Calculated properties

At the r2SCAN+rVV10 level, triclinic OsSi$_4$P$_4$ (#1) (gap: HSE06, wavelength: 589, thickness: 500) shows a calculated Kane parameter E$_p$ for the transition across the lowest direct bandgap of 0.38 eV. At the r2SCAN+rVV10 level, grossite CaAl$_4$O$_7$ (gap: HSE06, wavelength: 589, thickness: 500) shows a calculated Kane parameter E$_p$ for the transition across the lowest direct bandgap of 0.85 eV. According to r²SCAN, monoclinic Sr$_3$Ca$_5$Hf$_4$O$_{16}$ (#5) (gap: G0W0, wavelength: 589, thickness: 500) has a calculated Kane parameter E$_p$ for the transition across the lowest direct bandgap of 0.09 eV. According to r2SCAN+rVV10, triclinic Be$_3$Ga$_7$AlI$_{16}$ (#1) (gap: HSE06, wavelength: 589, thickness: 500) has a calculated Kane parameter E$_p$ for the transition across the lowest direct bandgap of 0.42 eV.